PET-MAD-S 1.6 (machine-learned potential) gives MoWTaN$_3$ in #156 (-1% biaxial strain parallel to (0001)) a strain-induced change in total energy of 3.454 meV/atom and an average of the two in-plane principal stresses (tension taken as positive) of -5.483 GPa.

DFT (PBEsol) predicts that ZnCdC$_4$N$_4$S$_4$ in #82 (uniaxially strained by -1.2% along [001]) has a volume of 20.2 Å3/atom.